RPBE on r2SCAN geometries predicts that lanthanum diffusion by exchange with a vacancy in TiSi (space group #62) (on the Si site, paired with a V_Si, axes b < c < a) (remark: the same calculation in r2SCAN missed its lab check) has an activation energy of diffusion at a fixed vacancy concentration of 0.76 eV. optB86b-vdW on r2SCAN geometries predicts that nickel diffusion by exchange with a vacancy in RuSi (space group #221) (substitutional on the Si site, paired with V_Si) (remark: the same calculation in r2SCAN missed its lab check; may not be converged with the cell's size) has an activation energy of diffusion at a fixed vacancy concentration of 2.81 eV. PBEsol on r2SCAN geometries predicts that iron diffusion by exchange with a vacancy in RhSi (space group #62) (substitutional on the Rh site, paired with a Rh vacancy, b < a < c setting) (remark: the same calculation in r2SCAN missed its lab check; an upper bound) has an activation energy of diffusion at a fixed vacancy concentration of 2.68 eV. r2SCAN gives lithium diffusion by exchange with a vacancy in Ru2Al3 (space group #139) (substitutional on the Ru site, paired with V_Ru) (remark: this method missed its lab check; an upper bound) an activation energy of diffusion at a fixed vacancy concentration of 2.90 eV. PBEsol on r2SCAN geometries predicts that V migration by the vacancy mechanism in IrSi (space group Pnma) (on Ir's site, paired with a vacancy of Ir, axes b < a < c) (remark: the same calculation in r2SCAN missed its lab check; an upper bound) has an activation energy of diffusion at a fixed vacancy concentration of 3.01 eV.